{"formula": "zircon-type hafnium orthosilicate", "case": "V_O center, total spin moment of 0 μB in the -2 charge state and 1 μB in the -3 charge state", "xc": "DD-r2SCAN", "remark": "the spin is unsure; a lower electronic state was found; such values missed their lab check", "spectral width of the emission at T = 0 K (h⁺ capture, initial q = -3) [eV]": 0.56}
{"formula": "Si dangling bond with back-bonds to two Si and one Ge near the interface between the HfO2/SiO2 bilayer and Si0.5Ge0.5(001) pseudomorphic to Si", "case": "0.6 Å into the Si0.5Ge0.5 from interface 4, the lower (001) face of Si0.5Ge0.5 against SiO2, total charge 0, reaction: Si• + H2 → Si-H + H", "xc": "r²SCAN", "remark": "one path at one site in one model; the released atom ends up bonded, not free; the products have a lower arrangement; the same calculation in HSE06 missed its lab check", "formation energy of the final state from the neutral dangling bond and gas-phase H2 [eV]": 0.50}
{"formula": "gas-phase dissociative ionization e⁻ + Ta(CH2Ph)Cl4 → TaCl4 + CH2Ph⁺ + 2 e⁻", "xc": "r2SCAN-D4//ωB97X-D3(BJ)", "remark": "not checked against measurements", "thermochemical onset at 0 K [eV]": 9.24}
{"formula": "gaseous RhBr(CO)", "case": "name: bromo(carbonyl)rhodium", "xc": "r2SCAN-D4//ωB97X-D3(BJ)", "remark": "not checked against measurements; an electronic state is unsure", "adiabatic IP [eV]": 8.82}
{"formula": "(100) silicon with a 2×1 dimer reconstruction and every dimer atom singly Cl-terminated", "case": "etch step (*O)2(*SiCl)SiCl + HCl(g) → (*O)(*SiCl)SiCl2 + *OH (HCl breaking the Si-O back bond; O inserted in two of its back bonds), A_cell = 1.18 nm²", "xc": "rev-vdW-DF2//r2SCAN+rVV10", "remark": "not checked against measurements", "binding energy of the reactant to the surface (negative if bound) [eV]": -0.16, "energy of the product state with respect to the non-interacting reactants [eV]": 0.15}
{"formula": "phosphosilicate glass with one P to eight Si (modelled as Si32P4O74)", "case": "reaction P=O + HF → P(F)-OH of one molecule with one P=O bond, at one 1.45 Å bond picked as typical, with the attacked P bonded to O at 1.45, O at 1.55, O at 1.55 and O at 1.59 Å, and the double bond's O to 1 P", "xc": "PBE0-D3(BJ) on r2SCAN+rVV10 geometries", "remark": "barely checked against measurements; the glass is a bond-switching model; probably about 0.2 eV too low, to judge by coupled cluster on molecules", "transition-state energy relative to the gas-phase molecule and pristine glass [eV]": 0.74, "barrier to reaction from the molecule's energetically most favourable state beside the bond [eV]": 1.37}
{"formula": "gas-phase ligand exchange between IrCl(CO)3 and Al(CH3)3 to form Ir(CH3)(CO)3 and Al(CH3)2Cl", "xc": "ωB97M-V on a saddle from the learned potential OrbMol-v2", "remark": "not checked against measurements; DFT didn't confirm this saddle", "electronic energy of the singlet transition state relative to the separated reactants [kJ mol⁻¹]": -35.8}
{"formula": "the gas-phase dissociative electron attachment e⁻ + GeMe3(OPh) → GeMe3⁻ + OPh", "xc": "r2SCAN-D4//ωB97X-D3(BJ)", "remark": "not checked against measurements", "thermochemical onset at 0 K [eV]": 2.01}